Calculated properties

Q: What does SevenNet-0 (machine-learned potential) give for the V_Zn⁰ defect (site 4 of 4) in Zn₉PdRh₂ (P4/mmm, No. 123) (48-atom cell, from the pure elements)?
A: The ΔE_f is 0.6 eV.